Calculated properties

formula, space group, system, method, remark, result, lab value
HfSnSe4, P2/m, -, PBE+D3(BJ), -, mean interlayer d-spacing 6.010 Å, -
PdNi, P-3m1, "(10-10) surface, 6.9 Å film", PBEsol, -, γ_surf 1.7 J/m^2, -
fcc Al(110), -, 7.1 Å film, r²SCAN, -, WF 4.0 eV, "work function 4.28 eV (fcc, (110) face)"
Ba4ZrTiSn2O12, I4/mmm, -, PBE, -, electron band mass 0.30 m₀, -
antiperovskite Na3OCl, -, -, HSE06, -, calculated maximum gap around the Fermi energy 3.635 eV; calculated E_gap (HOMO-LUMO) 3.635 eV, -
NiO, Fm-3m, -, rev-vdW-DF2, doubtful, density of states within about 0.2 eV of the Fermi energy 0.868 states/eV per atom; ⟨vF⟩ 4.333 10⁵ m/s, -
PdTa2S2Se4, Cm, "sheet, 1 layer", PBE+D3(BJ), -, E_f -0.7 eV/atom, -
NbSiC2(10-10), "P6_3mc, no. 186", 5.5 Å film, MACE-MPA-0 (machine-learned potential), -, γ_surf 1.5 J/m^2, -
titanium ruthenium oxide (TiRuO4), "P-42_1m, no. 113", "(100) surface, 9.3 Å film", PBE, -, density of states within about 0.2 eV of the Fermi energy 0.696 states/eV per atom, -
ordered ZnTe0.75S0.25, "P-43m, no. 215", -, PBE, -, Γ-point frequency of the computational cell's topmost phonon branch 241.1 cm^-1; excess enthalpy over a mechanical mixture of F-43m ZnTe and F-43m ZnS 43.71 meV atom⁻¹, -
SbPO4, "P2_1/m, no. 11", "point defect Sn_P, 1 in 4", MACE-MPA-0+D3(BJ) (machine-learned potential), -, ΔE_sub 4.4 eV, -
θ-Al2O3, C2/m, "(001) surface, 16.5 Å film", rigid-ion Morse (force field), -, γ_surf 2.5 J/m^2, Al2O3 (phase not stated): mean surface energy 0.905 J/m² (polycrystal)
GaScAl2O6, R3, -, PBEsol, doubtful: it includes the strain energy of another functional's geometry, E_f -2.9 eV/atom, -
CsCl-type TiZn(110), -, 10.9 Å film, PBEsol, -, average nearest-neighbor distance 2.685 Å; slab thickness d between the centres of the outermost atoms 8.792 Å; minimum atomic pair distance r_min 2.685 Å, -
TaNbN2, P-6m2, -, PBE, -, volume 11 Å^3/atom, -
Al2GaP2As(010), "Imm2, no. 44", 17.6 Å film, PBEsol, -, calculated bandgap 0.9 eV, -
ordered Sc0.5In0.5N, "P3m1, no. 156", -, LDA, -, electron band mass 0.20 m₀, -
Ca2Cl3F, "Pn-3m, no. 224", -, PBEsol, -, E_f -2.7 eV/atom, -
Cu7AgCd4, Amm2, -, r²SCAN, -, calculated bandgap 0.0 eV, -
GeSiCSn(11-20), "P3m1, no. 156", 7.4 Å film, PBEsol, -, calculated minimum vertical band gap 0.268 eV, -
Ta3Ti intermetallic, "Fm-3m, no. 225", -, PBEsol, doubtful: it includes the strain energy of another functional's geometry, mixing energy relative to Ta and Ti in the Im-3m structure 20.44 meV atom⁻¹, -
molybdenum carbide (Mo6C5), "C2/m, no. 12", "(110) surface, 4.4 Å film", r²SCAN, -, average nearest-neighbor distance 2.018 Å; slab thickness d between the centres of the outermost atoms 3.142 Å; minimum atomic pair distance r_min 1.969 Å, -
TiMo2VTe8, Pm, -, PBE+D3(BJ), -, mean interlayer d-spacing 12.98 Å, -
WMoS2Se2, "Cm, no. 8", "2D slab, 1 layer", PET-OMAD-S+D3(BJ) (machine-learned potential), -, cleaving energy 0.9 J/m^2, -